With HSE06 on r2SCAN+rVV10 geometries, we obtain for Si-substituted wurtzite ZnO (cation-site fraction 4.17%) with compensating cation vacancies (cation-site fraction 4.17%) (stress-free, one quasi-random Zn44Si2O48 cell, lowest unconstrained path found for polarization reversal in 48 formula units) a computed bandgap (at the transition state) of 2.50 eV.
With HSE06 on r2SCAN+rVV10 geometries, we obtain for polar o-HfO2 co-doped on the cation sublattice with Sc (9.38%) and P (9.38%) (stress-free, one quasi-random Hf26Sc3P3O64 cell) (remark: not checked against measurements) a computed bandgap (counting any defect levels) of 5.60 eV.
With HSE06 on r2SCAN+rVV10 geometries, we obtain for HfO2 (Pca2₁) doped with Ti at 12.5% of the cation sublattice ((111) film at -2% biaxial strain, one quasi-random Hf28Ti4O64 cell, uniform polarization reversal through the tetragonal structure) (remark: the tetragonal structure is distorted) a computed bandgap (at the transition state) of 4.84 eV.
With r²SCAN, we obtain for monoclinic HfO2, space group P21/c, doped with scandium (6.25% of cation sites) and containing 1.56% compensating oxygen vacancies (clamped to the polar phase's (001) plane at +3% biaxial strain, in its own lowest orientation, one quasi-random Hf30Sc2O63 cell) (remark: not checked against measurements) a computed bandgap (counting any defect levels) of 4.14 eV.
With r2SCAN+rVV10, we obtain for SrHfO3 (perovskite, 8 f.u. cell, 1 In in place of Hf, 1 F in place of O) (lowest arrangement found, stress-free, space group P1) (remark: not checked against measurements) a computed bandgap of 4.55 eV.
Calculations on In-doped rutile TiO2 with 2 In replacing Ti and 2 interstitial H per 8 formula units (lowest arrangement found, stress-free, space group Pm) with LDA (remark: not checked against measurements) yield a computed bandgap of 2.36 eV.
Calculations on Cd-substituted wurtzite ZnS (16.7% cation-site substitution) (stress-free, one quasi-random Zn40Cd8S48 cell, uniform polarization reversal through the layered hexagonal structure) with HSE06 on r2SCAN+rVV10 geometries yield a computed bandgap (at the transition state) of 2.56 eV.
With GGA-PBEsol, we obtain for non-polar orthorhombic (Pbcn) Hf0.5Zr0.5O2 with Si on 3.12% of the cation sites and Ce on 3.12% of the cation sites (stress-free, one quasi-random Hf15Zr15SiCeO64 cell) (remark: not checked against measurements) a computed bandgap (counting any defect levels) of 2.28 eV.
Calculations on ZrO2 (Pca2₁) doped with Ce at 12.5% of the cation sublattice ((001) film at +2% biaxial strain, one quasi-random Zr28Ce4O64 cell, uniform polarization reversal with the polar and spacer layers swapping roles) with HSE06 on r2SCAN+rVV10 geometries yield a computed bandgap (at the transition state) of 3.88 eV.
With HSE06 on r2SCAN+rVV10 geometries, we obtain for Hf0.5Zr0.5O2 (Pca2₁) doped with Ce at 12.5% of the cation sublattice ((001) film at +2% biaxial strain, one quasi-random Hf14Zr14Ce4O64 cell, uniform polarization reversal with the polar and spacer layers swapping roles) a computed bandgap (at the transition state) of 3.87 eV.
With HSE, we obtain for monoclinic (P21/c) HfO2 with Y on 12.5% of the cation sites, Ge on 6.25% of the cation sites and compensating vacancies on 3.12% of the O sites (stress-free, one quasi-random Hf26Y4Ge2O62 cell) (remark: not checked against measurements) a computed bandgap (counting any defect levels) of 5.32 eV.
Calculations on nonpolar orthorhombic Pbcn Hf0.5Zr0.5O2 co-doped with 3.12% Sc on the cation sublattice and 1.56% F on the anion sublattice (stress-free, one quasi-random Zr16Hf15ScO63F cell) with HSE06 on r2SCAN+rVV10 geometries (remark: not checked against measurements) yield a computed bandgap (counting any defect levels) of 6.24 eV.
Calculations on (Ca, Si)-codoped w-AlN with Ca on 16.7% and Si on 16.7% of cation sites ((0001) film at +2% biaxial strain, one quasi-random Al32Ca8Si8N48 cell, uniform polarization reversal through the layered hexagonal structure) with HSE06 on r2SCAN+rVV10 geometries yield a computed bandgap (at the transition state) of 3.65 eV.
With HSE06 on r2SCAN+rVV10 geometries, we obtain for polar o-Hf0.5Zr0.5O2 co-doped on the cation sublattice with La (6.25%) and W (3.12%) (stress-free, one quasi-random Zr15Hf14La2WO64 cell, lowest unconstrained path found for polarization reversal in 32 formula units) a computed bandgap (at the transition state) of 4.54 eV.
With HSE06 on r2SCAN+rVV10 geometries, we obtain for polar o-Hf0.5Zr0.5O2 co-doped on the cation sublattice with Sr (6.25%) and W (6.25%) (stress-free, one quasi-random Hf14Zr14Sr2W2O64 cell) (remark: not checked against measurements) a computed bandgap (counting any defect levels) of 4.00 eV.
Calculations on layered hexagonal (held flat) AlN with Mg on 8.33% of the cation sites and Ti on 8.33% of the cation sites (clamped to the wurtzite phase's (0001) plane at +2% biaxial strain, one quasi-random Al40Mg4Ti4N48 cell) with GGA-PBEsol (remark: the same calculation in HSE06 missed its lab check) yield a computed bandgap (counting any defect levels) of 1.06 eV.